Computed values

crystal & symmetry & case & method & remark & result \\
\hline
the Cu vacancy on fcc Cu(100) & - & ideal cut & PBEsol & the same calculation in r2SCAN missed its lab check on pure metals' adatoms & hopping barrier 0.51 eV; activation energy of diffusion, formation plus migration 1.14 eV \\
Mo$_{2}$N (dimolybdenum nitride) & I4$_{1}$/amd & aluminum diffusion via vacancies, Mo-site substitutional–vacancy pair, vacancy also on the Mo site & RPBE on r²SCAN geometries & not checked against measurements; the host's order may not be its lowest; the perfect host can distort, which makes this less sure; the ideal crystal is unstable in this method; activation energies built on it missed their lab check & activation energy for migration in the [010] direction 2.61 eV; upper-bound activation energy for migration in three dimensions 2.61 eV; highest saddle-point energy for solute jumps, relative to the most stable solute–vacancy pair 0.72 eV \\
rhombohedral perovskite LAO & - & diffusion of interstitial hydrogen, path: the lowest for long-range travel within one plane, charge -1 & r²SCAN & not checked against measurements & activation energy for migration 1.10 eV \\
Pt (platinum) & - & diffusion of the Zr$_\text{Pt}$-V$_\text{Pt}$ complex, path: the lowest for long-range travel & PBEsol & - & activation energy for migration 1.49 eV \\
HfN & Fm-3m & Ni migration by the vacancy mechanism, on N's site, paired with a vacancy of N & PBEsol on r²SCAN geometries & not checked against measurements; activation energies built on it missed their lab check & migration barrier in all three dimensions 3.07 eV; highest saddle-point energy for solute jumps, relative to the most stable solute–vacancy pair 3.07 eV \\
W$_{5}$Si$_{3}$ (pentatungsten trisilicide) & I4/mcm & silicon-site vacancy & r²SCAN & this method missed its lab check on diffusion in compounds & c-axis migration barrier 1.24 eV; activation energy for diffusion along c (formation + migration), stoichiometric crystal at 300 °C 1.99 eV \\
HfZrO4 & Pc & In migration by the interstitial mechanism, an ordered alloy, path: the lowest for long-range travel along one line, charge +1 & HSE06 & not checked against measurements & activation energy for migration 1.41 eV \\
Hf2Si & I4/mcm & interstitial Si & r²SCAN & this method missed its lab check on diffusion in compounds; a lower path may exist & E$_{m}$ in the basal plane 1.59 eV; activation enthalpy of diffusion perpendicular to c, ΔH$_{f}$ + ΔH$_{m}$, at stoichiometry and 300 °C 6.31 eV; migration energy in the basal plane, referenced to the lowest-energy metastable state on the migration path 1.56 eV \\
Ta$_{2}$C (tantalum hemicarbide) & P-3m1 & tantalum vacancy (V$_\text{Ta}$) diffusion, host-atom diffusion & r²SCAN & not checked against measurements; activation energies built on it missed their lab check & E$_{m}$ in the (001) plane 3.12 eV; upper-bound activation energy for migration in three dimensions 6.02 eV \\
WC (tungsten carbide) & P-6m2 & cobalt diffusion via vacancies, C-site substitutional–vacancy pair, vacancy also on the C site & r²SCAN & not checked against measurements; activation energies built on it missed their lab check & E$_{m}$ in the (001) plane 3.58 eV; upper-bound activation energy for migration in three dimensions 4.81 eV; highest saddle-point energy for solute jumps, relative to the most stable solute–vacancy pair 3.58 eV \\
Al adatom on Al/Au-terminated fluorite AuAl2(110) & - & ideal truncation of the bulk crystal & PBEsol & the same calculation in r2SCAN missed its lab check on pure metals' adatoms; this ideal face wouldn't be stable in equilibrium & migration energy barrier in the [-110] direction 0.67 eV; migration barrier across [-110] 1.32 eV \\
TiN (titanium mononitride) & Fm-3m & diffusion of interstitial lithium & PBEsol on r²SCAN geometries & not checked against measurements & migration barrier in all three dimensions 1.66 eV; E$_{sol}$ of Li at the highest saddle point (μ_Li = E$_{bulk}$) 5.76 eV \\
Ir (iridium) & Fm-3m & ruthenium diffusion via vacancies, Ir-site substitutional–vacancy pair, vacancy also on the Ir site & PBEsol on r²SCAN geometries & not checked against measurements & migration barrier in all three dimensions 2.92 eV; highest saddle-point energy for solute jumps, relative to the most stable solute–vacancy pair 2.92 eV; solute–vacancy binding enthalpy at 0 K (positive when the pair is bound) -0.05 eV \\
diamond cubic Si & Fd-3m & Ga migration by the vacancy mechanism, path: the lowest for long-range travel, on Si's site, paired with a vacancy of Si, charge -1 & HSE06 & - & activation energy for migration 1.34 eV \\
TiSi$_{2}$ (titanium disilicide) & Fddd & tungsten diffusion via vacancies, occupying the Ti lattice site, associated with a missing Ti atom, lattice constants in the order c > b > a & optB86b-vdW on r²SCAN geometries & not checked against measurements; activation energies built on it missed their lab check & migration barrier in all three dimensions 5.27 eV; highest saddle-point energy for solute jumps, relative to the most stable solute–vacancy pair 5.27 eV \\
the V adatom on Al-terminated D022 Al3V(101) & - & ideal cut, lowest-energy termination & r²SCAN & this method missed its lab check on pure metals' adatoms; its lowest form is V on Al's site plus Al adatom; a lower path may exist; uses lower magnetic states in which it wasn't relaxed; this ideal face wouldn't be stable in equilibrium & migration barrier across [010] 2.37 eV; Q$_{⊥}$ (E$_{f}$ + E$_{m}$) for diffusion perpendicular to [010], stoichiometric crystal at 300 °C 2.62 eV; saddle-point energy E$_{sp}$ for jumps transverse to [010], measured from the unreconstructed defect 1.87 eV \\
ferroelectric orthorhombic hafnia & - & diffusion of interstitial cobalt, path: the lowest for long-range travel along one line, charge +3 & r²SCAN & a change of spin could lower the barrier; not checked against measurements & activation energy for migration 2.88 eV; migration volume ΔV$_{m}$ = ∂E$_{m}$/∂P -1.3 Å^3 \\
4H-silicon carbide & - & diffusion of the Te$_\text{Si}$-V$_\text{Si}$ complex, path: the lowest for long-range travel within one plane, charge +1 & DD-r²SCAN & not checked against measurements & activation energy for migration 5.81 eV \\
Si adatom on a MnP-type PdSi(011) surface whose outermost layer is silicon & - & lowest-energy termination, no surface reconstruction & PBEsol & the same calculation in r2SCAN missed its lab check on pure metals' adatoms; this ideal face wouldn't be stable in equilibrium & migration energy barrier in the [100] direction 0.59 eV; sum of formation and migration energies for diffusion along [100], stoichiometric composition at 300 °C 0.80 eV; migration barrier across [100] 0.59 eV; Q$_{⊥}$ (E$_{f}$ + E$_{m}$) for diffusion perpendicular to [100], stoichiometric crystal at 300 °C 0.79 eV \\
GaAs (gallium(III) arsenide) & - & diffusion of the N$_\text{As}$-V$_\text{As}$ complex, path: the lowest for long-range travel, charge +1 & HSE06 & - & activation energy for migration 2.63 eV \\
Mo (molybdenum) & Im-3m & hafnium diffusion via vacancies, Mo-site substitutional–vacancy pair, vacancy also on the Mo site & optB86b-vdW on r²SCAN geometries & not checked against measurements & migration barrier in all three dimensions 1.26 eV; highest saddle-point energy for solute jumps, relative to the most stable solute–vacancy pair 0.88 eV; solute–vacancy binding enthalpy at 0 K (positive when the pair is bound) 0.07 eV \\
Ru & P63/mmc & Si migration by the vacancy mechanism, on Ru's site, paired with a vacancy of Ru & PBEsol on r²SCAN geometries & not checked against measurements & E$_{m}$ in the (001) plane 1.85 eV; upper-bound activation energy for migration in three dimensions 1.87 eV; highest saddle-point energy for solute jumps, relative to the most stable solute–vacancy pair 0.67 eV; solute–vacancy binding enthalpy at 0 K (positive when the pair is bound) 0.33 eV \\
NiAl (nickel monoaluminide) & Pm-3m & germanium diffusion via vacancies, Ni-site substitutional–vacancy pair, vacancy also on the Ni site & RPBE on r²SCAN geometries & not checked against measurements; an upper bound; activation energies built on it missed their lab check & migration barrier in all three dimensions 2.42 eV; highest saddle-point energy for solute jumps, relative to the most stable solute–vacancy pair 1.70 eV \\
Pd2Si & P-62m & Pd vacancy & RPBE & the same calculation in r2SCAN missed its lab check on diffusion in compounds; the crystal distorts easily, so it may depend on the cell & E$_{m}$ in the basal plane 0.81 eV; activation enthalpy of diffusion perpendicular to c, ΔH$_{f}$ + ΔH$_{m}$, at stoichiometry and 300 °C 1.63 eV; c-axis migration barrier 0.70 eV; activation energy for diffusion along c (formation + migration), stoichiometric crystal at 300 °C 1.53 eV \\
diffusion of the interstitial C along the Σ5 (310)[001] symmetric tilt grain boundary in L12 Al3Sc & - & - & PBEsol & not checked against measurements & energy barrier to migration along [001] 1.21 eV; energy barrier to migration along [1-30] 1.92 eV; lowest activation energy for migration along the boundary minus that in the bulk -0.69 eV; migration barrier in the easiest direction minus the bulk's, plus the segregation energy -1.51 eV \\
Al5 W1 & P6$_{3}$22 & native aluminum interstitial & PBEsol & the same calculation in r2SCAN missed its lab check on diffusion in compounds & E$_{m}$ in the basal plane 0.22 eV; activation enthalpy of diffusion perpendicular to c, ΔH$_{f}$ + ΔH$_{m}$, at stoichiometry and 300 °C 4.72 eV; c-axis migration barrier 0.11 eV; activation energy for diffusion along c (formation + migration), stoichiometric crystal at 300 °C 4.61 eV \\
TaSi$_{2}$ (tantalum disilicide) & P6$_{2}$22 & silver diffusion via vacancies, Si-site substitutional–vacancy pair, vacancy also on the Si site & PBEsol on r²SCAN geometries & not checked against measurements; activation energies built on it missed their lab check & activation energy for migration in the [001] direction 0.89 eV; upper-bound activation energy for migration in three dimensions 1.11 eV; highest saddle-point energy for solute jumps, relative to the most stable solute–vacancy pair 0.71 eV \\
Os2Al3 & I4/mmm & interstitial Al & r²SCAN & this method missed its lab check on diffusion in compounds; a lower path may exist; uses lower magnetic states in which it wasn't relaxed & c-axis migration barrier 2.08 eV; activation energy for diffusion along c (formation + migration), stoichiometric crystal at 300 °C 7.33 eV \\
diffusion of the Si vacancy along the Σ5 (310)[001] symmetric tilt grain boundary in fluorite NiSi2 & - & - & PBEsol & not checked against measurements & energy barrier to migration along [001] 1.20 eV; energy barrier to migration along [1-30] 0.96 eV; lowest activation energy for migration along the boundary minus that in the bulk -0.28 eV; migration barrier in the easiest direction minus the bulk's, plus the segregation energy -0.27 eV \\
wurtzite GaN & P63mc & Zr migration by the interstitial mechanism, path: the lowest for long-range travel within one plane, charge +2 & r²SCAN & a doubtful electronic state; not checked against measurements & activation energy for migration 1.68 eV \\
Al3Zr & I4/mmm & interstitial Al, D023 structure & PBEsol & the same calculation in r2SCAN missed its lab check on diffusion in compounds & E$_{m}$ in the basal plane 0.71 eV; activation enthalpy of diffusion perpendicular to c, ΔH$_{f}$ + ΔH$_{m}$, at stoichiometry and 300 °C 3.07 eV \\
diffusion of the Si vacancy in bulk CoSi2 & - & - & RPBE & the same calculation in r2SCAN missed its lab check & diffusion barrier 1.64 eV \\